First-principles data

* α-quartz silica, oxygen self-interstitial neighboring a hafnium-for-silicon substitution (Oᵢ–Hf(Si)), charge +2, spin 1, about C1 symmetry, nucleus: O with 1 Si at 1.62 Å and 1 Hf at 1.93 Å, 2.57 Å from the atom with the most spin: HSE06 Np↑ − Np↓ in the atom's PAW sphere 0.026 electrons
* aluminum nitride, titanium-for-aluminum substitution neighboring a magnesium-for-aluminum substitution (TiAl–MgAl), charge +1, spin 1/2, about Cs symmetry, nucleus: N with 4 Al at 1.89 to 1.90 Å, 2.9 Å from the atom with the most spin, mean of 2 alike: HSE06 Np↑ − Np↓ in the atom's PAW sphere 0.043 electrons
* α-alumina [R3̄c, No. 167], germanium-for-aluminum substitution neighboring a carbon-for-aluminum substitution (GeAl–CAl), charge +1, spin 1/2, about C3 symmetry, nucleus: O with 4 Al at 1.84 to 1.97 Å, 2.57 Å from the atom with the most spin, mean of 3 alike: HSE06 Np↑ − Np↓ in the atom's PAW sphere 0.010 electrons
* cubic yttrium oxide [Ia3̄, No. 206], chlorine-for-oxygen substitution (ClO), charge 0, spin 1/2, about C1 symmetry, nucleus: O with 4 Y at 2.21 to 2.28 Å, 4.18 Å from the atom with the most spin: HSE06 Np↑ − Np↓ in the atom's PAW sphere 0.015 electrons
* hexagonal lanthanum oxide, yttrium-for-lanthanum substitution neighboring an aluminum-for-lanthanum substitution (YLa–AlLa), charge +1, spin 1/2, about C1 symmetry, nucleus: O with 1 O at 2.47 Å, 1 Y at 2.47 Å and 4 La at 2.58 to 3.17 Å, with the most spin: HSE06 (remark: a lower, rearranged state exists) Np↑ − Np↓ in the atom's PAW sphere 0.627 electrons
* hafnium silicate [I4₁/amd, No. 141], fluorine-for-oxygen substitution neighboring a fluorine-for-oxygen substitution (FO–FO), charge +1, spin 1/2, about C2 symmetry, nucleus: O with 1 Si at 1.63 Å and 2 Hf at 2.13 to 2.24 Å, 3.41 Å from the atom with the most spin, mean of 2 alike: HSE06 (remark: this charge is never the stable one) Np↑ − Np↓ in the atom's PAW sphere 0.010 electrons
* cassiterite (tin dioxide), mercury-for-tin substitution (HgSn), charge -1, spin 1/2, about C2h symmetry, nucleus: O with 3 Sn at 2.05 to 2.08 Å, 4.69 Å from the atom with the most spin, mean of 2 alike: HSE06 Np↑ − Np↓ in the atom's PAW sphere 0.015 electrons
* beta-gallium oxide, tin-for-gallium substitution neighboring an iron-for-gallium substitution (SnGa–FeGa), charge +1, spin 5/2, on the Ga site with 6 O at a mean 2.00 Å and the Ga site with 6 O at a mean 2.00 Å, about C1 symmetry, nucleus: O with 2 Ga at 1.84 to 1.95 Å and 1 Fe at 1.93 Å, 1.93 Å from the atom with the most spin: HSE06 Np↑ − Np↓ in the atom's PAW sphere 0.122 electrons
* β-silicon nitride [P6₃/m, No. 176], boron-for-silicon substitution neighboring an aluminum-for-silicon substitution (BSi–AlSi), charge -1, spin 1/2, about Cs symmetry, nucleus: N with 1 B at 1.59 Å and 2 Si at 1.73 Å, 2.58 Å from the atom with the most spin, mean of 2 alike: HSE06 Np↑ − Np↓ in the atom's PAW sphere 0.021 electrons
* m-hafnium oxide, sulfur-for-oxygen substitution neighboring a barium-for-hafnium substitution (SO–BaHf), charge -1, spin 1/2, on the O site with 3 Hf at a mean 2.08 Å, about C1 symmetry, nucleus: O with 4 Hf at 2.14 to 2.29 Å, 2.89 Å from the atom with the most spin: HSE06 (remark: this charge is never the stable one) Np↑ − Np↓ in the atom's PAW sphere 0.009 electrons
* gallium nitride, beryllium at an interstitial site neighboring a manganese-for-gallium substitution (Beᵢ–Mn(Ga)), charge +2, spin 2, about Cs symmetry, nucleus: Be with 3 N at 1.64 to 1.68 Å and 6 Ga at 2.24 to 2.61 Å, part of the defect, 3.84 Å from the atom with the most spin: HSE06 Np↑ − Np↓ in the atom's PAW sphere 0.005 electrons
* sinoite (disilicon dinitride oxide), nitrogen on the oxygen site neighboring a carbon-for-nitrogen substitution (NO–CN), charge -1, spin 1/2, about C1 symmetry, nucleus: N with 3 Si at 1.72 to 1.73 Å, 2.87 Å from the atom with the most spin: HSE06 Np↑ − Np↓ in the atom's PAW sphere 0.013 electrons
* HfZrO4 [Pc], Pt on Hf's site, polar orthorhombic phase, Hf and Zr in alternate (001) planes, charge -3, spin 1/2, about C1 symmetry, nucleus: O with 1 Hf at 1.99 Å, 1 Zr at 2.07 Å and 1 Pt at 2.26 Å, 2.26 Å from the atom with the most spin: HSE06 (remark: this charge is never the stable one) Np↑ − Np↓ in the atom's PAW sphere 0.108 electrons
* baddeleyite (zirconia), oxygen self-interstitial neighboring a germanium-for-zirconium substitution (Oᵢ–Ge(Zr)), charge +1, spin 1/2, about C1 symmetry, nucleus: O with 3 Zr at 2.05 to 2.15 Å, 2.98 Å from the atom with the most spin: HSE06 Np↑ − Np↓ in the atom's PAW sphere 0.028 electrons
* h-BN [P63/mmc], Al on B's site next to Be on B's site, at the measured lattice, charge 0, spin 1/2, about C1 symmetry, nucleus: N with 3 B at 1.43 to 1.47 Å, 2.4 Å from the atom with the most spin: HSE06 Np↑ − Np↓ in the atom's PAW sphere 0.034 electrons
* 3C-SiC [F-43m], Be on Si's site, 3C polytype, charge 0, spin 1, about C2v symmetry, nucleus: Be with 2 C at 1.78 to 1.79 Å, part of the defect, 2.11 Å from the atom with the most spin: HSE06 Np↑ − Np↓ in the atom's PAW sphere 0.070 electrons